1. a single Mo adatom at a close-packed step of Nb(110): transition-state theory on RPBE with PBEsol's prefactor (remark: the same calculation in r2SCAN+rVV10 missed its lab check on barriers; the adatom is metastable, as it's lower once it enters or rearranges the surface; the slab's magnetism may be an artefact) per-path rate constant for interlayer hopping down the step at 25 °C 3.2e-14 s⁻¹, per-path rate constant for interlayer hopping down the step at 100 °C 4.9e-09 s⁻¹, per-path rate constant for interlayer hopping down the step at 250 °C 0.0040 s⁻¹, per-path rate constant for interlayer hopping down the step at 400 °C 7.6 s⁻¹
2. a single Cu adatom at a B step (with a triangular microfacet) of Zr(0001): transition-state theory on r2SCAN+rVV10 with PBEsol's prefactor (remark: this method missed its lab check on barriers; the slab's magnetism may be an artefact) per-path rate constant for interlayer hopping down the step at 25 °C 0.033 s⁻¹, per-path rate constant for interlayer hopping down the step at 100 °C 20 s⁻¹, per-path rate constant for interlayer hopping down the step at 250 °C 29000 s⁻¹, per-path rate constant for interlayer hopping down the step at 400 °C 1.7e+06 s⁻¹
3. single Mn adatom at a close-packed step on vicinal V(110): transition-state theory on RPBE with PBEsol's prefactor (remark: the same calculation in r2SCAN+rVV10 missed its lab check on barriers; functionals disagree on its spin) per-path rate constant for interlayer hopping down the step at 25 °C 17000 s⁻¹, per-path rate constant for interlayer hopping down the step at 100 °C 1.1e+06 s⁻¹, per-path rate constant for interlayer hopping down the step at 250 °C 1.1e+08 s⁻¹, per-path rate constant for interlayer hopping down the step at 400 °C 1.5e+09 s⁻¹
4. lone Mn adatom at a square-microfaceted A step on Ag(111): transition-state theory on r2SCAN+rVV10 (remark: this method missed its lab check on barriers; the adatom is metastable, as it's lower once it enters or rearranges the surface) per-path rate constant for interlayer hopping down the step at 25 °C 230000 s⁻¹, per-path rate constant for interlayer hopping down the step at 100 °C 5.7e+06 s⁻¹, per-path rate constant for interlayer hopping down the step at 250 °C 2.2e+08 s⁻¹, per-path rate constant for interlayer hopping down the step at 400 °C 1.7e+09 s⁻¹
5. lone Sb adatom at a square-microfaceted A step on Pd(111): transition-state theory on RPBE with PBEsol's prefactor (remark: the same calculation in r2SCAN+rVV10 missed its lab check on barriers; the slab's magnetism may be an artefact) per-path rate constant for interlayer hopping down the step at 25 °C 0.11 s⁻¹, per-path rate constant for interlayer hopping down the step at 100 °C 53 s⁻¹, per-path rate constant for interlayer hopping down the step at 250 °C 59000 s⁻¹, per-path rate constant for interlayer hopping down the step at 400 °C 2.9e+06 s⁻¹
6. lone Zn adatom at a square-microfaceted A step on Rh(111): transition-state theory on RPBE with PBEsol's prefactor (remark: the same calculation in r2SCAN+rVV10 missed its lab check on barriers) per-path rate constant for interlayer hopping down the step at 25 °C 1.6e+09 s⁻¹, per-path rate constant for interlayer hopping down the step at 100 °C 6.7e+09 s⁻¹, per-path rate constant for interlayer hopping down the step at 250 °C 3.4e+10 s⁻¹, per-path rate constant for interlayer hopping down the step at 400 °C 8.5e+10 s⁻¹